Simulation summary

## amorphous InGaZnO_x (In/Ga/Zn molar ratio 1/2/1), In atom (with a share of the trapped electrons; neighbours O at 2.10, 2.12, 2.26 and 2.57 Å; nearest metal Ga at 2.72 Å; 1.48 Å from the defect) at an O vacancy with one H 3.3 Å away (charge -1; as H on metal; the missing O was bonded to 2 Ga and 1 Zn; the metals nearest to the vacant site are In at 1.5 Å, Ga at 1.8 Å, Zn at 2.1 Å, In at 3.2 Å and Ga at 3.3 Å)
LAK ΔSCF on r2SCAN geometries results
remark: not checked against measurements; a learned potential made the glass; metals trap two of the electrons, and in HSE06 such forms are almost never as stable as charge +1; without the cell's charged background, about 0.2 eV higher per unit of positive charge
XPS chemical shift ΔEb of the In 3d level relative to its mean in the defect-free film: -0.59 eV

## amorphous In-Ga-Zn oxide (In:Ga:Zn = 1:4:1), metal with a share of the trapped electrons at an O vacancy holding one H (charge -1; with two electrons trapped on metals)
HSE06 ΔSCF on r2SCAN geometries results
remark: not checked against measurements; a learned potential made the glass; without the cell's charged background, about 0.2 eV higher per unit of positive charge; some sites may ionize in a larger cell; some sites include a lasting rearrangement of the glass; most sites are probably less stable than at charge +1
minimum In 3d core-level binding-energy shift over 11 In sites (relative to the In mean in the defect-free film): -1.63 eV
In 3d core-level binding energy shift relative to the In average in the defect-free film (maximum over 11 sites where the atom is In): 0.08 eV
site-averaged In 3d CLS in 4-fold oxygen coordination (5 sites, site BE minus mean In BE in the defect-free film): -0.40 eV
site-averaged In 3d CLS in 5-fold oxygen coordination (3 sites, site BE minus mean In BE in the defect-free film): -1.00 eV
Zn 2p XPS binding-energy shift from the element's average in the defect-free film (mean over 4 Zn-occupied sites): -0.09 eV
minimum Zn 2p core-level binding-energy shift over 4 Zn sites (relative to the Zn mean in the defect-free film): -0.59 eV

## amorphous In-Zn oxide (In:Zn = 5:1), In atom (with a share of the trapped electrons; neighbours O at 2.14, 2.25, 2.26 and 2.27 Å; nearest metal In at 3.03 Å; 3.35 Å from the defect) at interstitial H (charge -1; as a hydroxyl; nearest metals Zn at 2.5 Å, In at 2.6 Å, In at 2.6 Å, In at 2.7 Å and In at 3.1 Å)
r2SCAN ΔSCF results
remark: not checked against measurements; a learned potential made the glass; it may ionize in a larger cell; metals trap two of the electrons, and in HSE06 such forms are almost never as stable as charge +1; includes a lasting rearrangement of the glass; without the cell's charged background, about 0.2 eV higher per unit of positive charge
XPS chemical shift ΔEb of the In 3d level relative to its mean in the defect-free film: -0.49 eV

## amorphous In-Zn oxide (In:Zn = 2:1), In atom (neighbours O at 2.11, 2.11, 2.18, 2.19 and 2.32 Å; H at 1.97 Å; nearest metal In at 3.22 Å; 1.97 Å from the defect) at an O vacancy holding one H (charge -1; as H on metal; the missing O was bonded to 3 In; nearest metals In at 1.7 Å, In at 2.3 Å, In at 2.5 Å, In at 3.0 Å and In at 3.0 Å)
HSE06 ΔSCF on r2SCAN geometries results
remark: not checked against measurements; a learned potential made the glass; the structure isn't a minimum in HSE06; it may ionize in a larger cell; metals trap two of the electrons, and in HSE06 such forms are almost never as stable as charge +1; without the cell's charged background, about 0.2 eV higher per unit of positive charge
XPS chemical shift ΔEb of the In 3d level relative to its mean in the defect-free film: 0.03 eV

## amorphous InGaZnO_x (In/Ga/Zn molar ratio 3/1/2), In atom (with a share of the trapped electrons; neighbours O at 2.18, 2.25, 2.26, 2.36 and 2.43 Å; nearest metal Zn at 2.84 Å; 1.83 Å from the defect) at an O vacancy (charge 0; the missing O was bonded to 1 In and 2 Zn; nearest metals Zn at 1.7 Å, Zn at 1.8 Å, In at 1.8 Å, In at 3.2 Å and Ga at 3.5 Å)
HSE06 ΔSCF on r2SCAN geometries results
remark: not checked against measurements; a learned potential made the glass
XPS chemical shift ΔEb of the In 3d level relative to its mean in the defect-free film: -0.05 eV

## amorphous InGaZnO4 with a low mass density of 5.24 g cm⁻³, metal atom (of those within 4 Å) whose 1s level changes most at an O vacancy (charge +2)
HSE06 ΔSCF on r2SCAN geometries results
remark: not checked against measurements; a learned potential made the glass; without the cell's charged background, about 0.2 eV higher per unit of positive charge; some sites aren't minima in HSE06; some sites include a lasting rearrangement of the glass
In 3d XPS binding-energy shift from the element's average in the defect-free film (mean over 6 In-occupied sites): 0.69 eV
minimum In 3d core-level binding-energy shift over 6 In sites (relative to the In mean in the defect-free film): 0.36 eV
In 3d core-level binding energy shift relative to the In average in the defect-free film (maximum over 6 sites where the atom is In): 1.33 eV

## amorphous InGaZnO_x (In/Ga/Zn molar ratio 10/1/1), In atom (with a share of the trapped electrons; neighbours O at 2.15, 2.20, 2.28 and 2.33 Å; nearest metal Ga at 2.78 Å; 1.67 Å from the defect) at an O vacancy (charge 0; the missing O was bonded to 2 In and 1 Ga; nearest metals In at 1.7 Å, Ga at 1.8 Å, In at 2.6 Å, Zn at 3.7 Å and Ga at 3.8 Å)
r2SCAN ΔSCF results
remark: not checked against measurements; a learned potential made the glass
XPS chemical shift ΔEb of the In 3d level relative to its mean in the defect-free film: 0.29 eV

## amorphous In2O3, In atom (with a share of the trapped electrons; neighbours O at 2.07, 2.19 and 2.27 Å; nearest metal In at 3.05 Å; 4.07 Å from the defect) at interstitial H (charge -1; as a hydroxyl; nearest metals In at 2.6 Å, In at 2.7 Å, In at 2.8 Å, In at 2.8 Å and In at 2.9 Å)
r2SCAN ΔSCF results
remark: not checked against measurements; a learned potential made the glass; metals trap two of the electrons, and in HSE06 such forms are almost never as stable as charge +1; includes a lasting rearrangement of the glass; without the cell's charged background, about 0.2 eV higher per unit of positive charge
XPS chemical shift ΔEb of the In 3d level relative to its mean in the defect-free film: -0.21 eV

## amorphous In-Ga-Zn oxide (In:Ga:Zn = 2:3:1), In atom (neighbours O at 2.03, 2.08, 2.09 and 2.20 Å; nearest metal Zn at 3.10 Å; 2.44 Å from the defect) at an O vacancy (charge +2; the missing O was bonded to 1 In, 1 Ga and 1 Zn; nearest metals Zn at 2.3 Å, In at 2.4 Å, Ga at 2.6 Å, In at 3.0 Å and In at 3.2 Å)
LAK ΔSCF on r2SCAN geometries results
remark: not checked against measurements; a learned potential made the glass; includes a lasting rearrangement of the glass; without the cell's charged background, about 0.2 eV higher per unit of positive charge
XPS chemical shift ΔEb of the In 3d level relative to its mean in the defect-free film: 1.09 eV

## a-In-Ga-O (cation ratio In:Ga = 2:1), In atom (with a share of the trapped electrons; neighbours O at 2.09, 2.13, 2.24 and 2.31 Å; nearest metal Ga at 2.95 Å; 2.21 Å from the defect) at an O vacancy holding one H (charge -1; as H on metal; the missing O was bonded to 4 In; nearest metals In at 2.1 Å, In at 2.2 Å, In at 2.3 Å, In at 2.4 Å and Ga at 2.7 Å)
r2SCAN ΔSCF results
remark: not checked against measurements; a learned potential made the glass; it may ionize in a larger cell; metals trap two of the electrons, and in HSE06 such forms are almost never as stable as charge +1; without the cell's charged background, about 0.2 eV higher per unit of positive charge
XPS chemical shift ΔEb of the In 3d level relative to its mean in the defect-free film: -0.73 eV

## a-In-Zn-O (cation ratio In:Zn = 1:1), random atom, no defects introduced
r2SCAN ΔSCF results
remark: not checked against measurements; a learned potential made the glass
mean In 3d core-level binding-energy shift over 14 sites (relative to the In mean in the defect-free film): 0.08 eV
In 3d chemical shift with respect to the average In 3d binding energy in the defect-free film, lowest of 14 sites: -0.26 eV
In 3d core-level binding energy shift relative to the In average in the defect-free film (maximum over 14 sites): 0.62 eV
1-standard-deviation spread of the In 3d XPS chemical shift over 14 sites: 0.30 eV
site-averaged In 3d CLS in 5-fold oxygen coordination (7 sites, site BE minus mean In BE in the defect-free film): -0.05 eV
site-averaged In 3d CLS in 6-fold oxygen coordination (7 sites, site BE minus mean In BE in the defect-free film): 0.20 eV

## amorphous In-Ga-Zn oxide (In:Ga:Zn = 3:2:1), In atom (neighbours O at 2.05, 2.15, 2.35 and 2.47 Å; H at 1.69 Å; nearest metal Ga at 3.12 Å; 1.69 Å from the defect) at an O vacancy holding one H (charge -1; as H on metal; the missing O was bonded to 2 In and 2 Ga; nearest metals Ga at 1.6 Å, Ga at 1.7 Å, In at 2.5 Å, In at 2.9 Å and In at 3.5 Å)
r2SCAN ΔSCF results
remark: not checked against measurements; a learned potential made the glass; metals trap two of the electrons, and in HSE06 such forms are almost never as stable as charge +1; includes a lasting rearrangement of the glass; without the cell's charged background, about 0.2 eV higher per unit of positive charge
XPS chemical shift ΔEb of the In 3d level relative to its mean in the defect-free film: -0.09 eV